Crystal, Symmetry, System, Functional, Remark, Reciprocal of the direction-averaged inverse hole effective mass [m_e]
Ti2Ag5F13, "C2/m, monoclinic", (001) in-plane biaxial strain of +1.5%, DFT (PBE), doubtful, 4.475
ordered Ba0.5Sr0.5TiO3, "P4/mmm, tetragonal", "+3.6% biaxial strain parallel to (110), zero out-of-plane strain", DFT-LDA, doubtful, 1.186
alpha-GaPO4, P3121, +2.4% biaxial strain in the (0001) plane, DFT-LDA, doubtful, 4.978
GeC, "R-3m, rhombohedral", external pressure of 3 GPa, PBE+D3(BJ), -, 0.760
ordered Al0.875Ga0.125N, "P3m1, trigonal", -, DFT (PBEsol), -, 0.794
GeSb2Se2Te2, -, nanosheet, TPSS, -, 0.404
Cs2AlGaS4, C2, -2.4% biaxial strain in the (001) plane, r2SCAN meta-GGA, doubtful, 2.001
ordered Mg0.2Cd0.2Zn0.6S, "R3m, rhombohedral", -, DFT-LDA, -, 0.521